First-principles data

formula  case  functional  remark  quadrupole coupling C_Q of ²H [MHz]  field-gradient asymmetry η
InGaZnO4 (amorphous, quench rate = 3 K/ps)  H atom (neighbours In at 1.90 Å (which has 5 O), Zn at 1.92 Å (4 O); nearest O at 2.67 and 2.79 Å) at interstitial H (charge -1; as H on metal; nearest metals In at 1.9 Å, Zn at 1.9 Å, Zn at 2.5 Å, In at 3.2 Å and In at 3.3 Å)  HSE06 on r2SCAN geometries  such values missed their lab check, which had only other elements; a learned potential made the glass; usually not the lowest form at this charge; includes a lasting rearrangement of the glass  0.047  0.26